Calculations on a (010)-oriented Ca₄AuAgN₂ surface [Amm2, no. 38] (5.3 Å thick) with DFT (LDA) (remark: doubtful: it includes the strain energy of another functional's geometry) yield a surface energy σ of 1.53 J m-2.
Calculations on the (110) surface of NbMoGe4 [C2/m] (9.3 Å film) with DFT-HSE06 (remark: doubtful: it includes the strain energy of another functional's geometry) yield a surface energy σ of 1.82 J m-2.
With MACE-MPA-0 (machine-learned potential), we obtain for a (110)-oriented PtAuAg₂ surface [Pmm2, no. 25] (9.2 Å thick) a surface energy σ of 0.87 J m-2.
With BEEF-vdW, we obtain for the neutral Cuᵢ defect in MnSb₄Se₇ [C2/m, no. 12] (supercell of 36 atoms) (remark: not the ground state; doubtful: the moment doesn't fit the electron count, so bands are partly filled on this k-mesh) a total magnetic moment per cell of 14.3 μ_B and a highest spin moment of any atom of 4.307 μ_B.
With DFT-PBEsol, we obtain for Ga₂SiSe [I4̄2d, no. 122] an atomic volume of 23.3 Å³ per atom.
With DFT-r2SCAN, we obtain for a (100)-oriented Sc₅Al₃ surface [I4/mmm, no. 139] (4.3 Å thick) a work function Φ of 3.14 eV.
Calculations on the Ge_Si defect in YCuSi [Pmmm, no. 47] (sublattice concentration 1/8) with r²SCAN+D3(BJ) yield a mean density of states in a window of roughly ±0.4 eV centred on EF of 0.438 states/eV per atom.
Calculations on In₆AlAs₅Sb₂ [P1, no. 1] with PBEsol+D3 yield a computed electronic gap between occupied and empty levels of 0.088 eV.
With DFT-PBEsol, we obtain for a (110)-oriented Zr₂Ru₃PdSi₃ surface [Amm2, no. 38] (3.5 Å thick) (remark: doubtful) a mean density of states in a window of roughly ±0.2 eV centred on EF of 0.724 states/eV per atom.
With DFT-HSE06, we obtain for AgInTe2 [Pna21] a formation energy from the elements of -0.41 eV/atom. Experiment gives AgInTe2 (I-42d) a formation enthalpy of -123 kJ/mol, or -0.3187 eV/atom.
With MACE-MPA-0 (machine-learned potential), we obtain for the Pb_Zn defect in LiNbO3-type zinc metatitanate (sublattice concentration 1/8) an energy of substitution of 1.73 eV.
With DFT (LDA), we obtain for PtNi₃ [R3̄m, no. 166] a mean density of states in a window of roughly ±0.2 eV centred on EF of 1.665 states/eV per atom, a ⟨vF⟩ of 2.609 10⁵ m/s, a spin polarization near EF of -76.02 % and a highest spin moment of any atom of 0.680 μ_B.
Calculations on the Zn_Mg defect in MgNi₂Cu₃ [P6/mmm, no. 191] (sublattice concentration 1/6) with SCAN (remark: doubtful: it includes the strain energy of another functional's geometry) yield an energy of substitution of 0.74 eV.
With DFT-r2SCAN, we obtain for a (101̄0)-oriented lithium hexafluoroantimonate surface [R3̄, no. 148] (4.5 Å thick) a surface energy σ of 1.56 J m-2.
With DFT-r2SCAN, we obtain for Al substituting for Si (next to 6 Pt and 3 Zr) in Zr3Pt4Si4 [C2/m] (1 in 12) a mean density of states in a window of roughly ±0.4 eV centred on EF of 0.313 states/eV per atom.
With rev-vdW-DF2, we obtain for the Bi_Te defect in PtSeTe [P3̄m1, no. 164] (12.5% Bi-doped) a mean density of states in a window of roughly ±0.4 eV centred on EF of 0.343 states/eV per atom.